DFT results

r2SCAN ΔSCF on r2SCAN+rVV10 geometries gives a surface Al atom (bonded to 5 O; 1.4 Å below the adsorbate-free surface's top heavy atom) beside reacted Ta(NMe2)5 (split into C8H24N4Ta (on Al and O) and C2H6N (on Al)) on clean α-Al$_{2}$O$_{3}$(0001) slab (adsorption density 0.73 nm⁻²) (remark: its lab check passed, but had no case like this; other products may be lower) a ΔE$_{B}$(Al 2p3/2) relative to the substrate line of -0.08 eV, an initial-state term of ΔE$_{B}$(Al 2p3/2) relative to the substrate line of -0.14 eV and an Al 2p3/2 final-state shift vs. the substrate line of 0.06 eV.